With DFT-r2SCAN, we obtain for TiN (Fm-3m) (in shear on (001) along [110], other stresses relaxed) a minimum eigenvalue of the acoustic tensor at 24.5% shear strain of 32.4 GPa.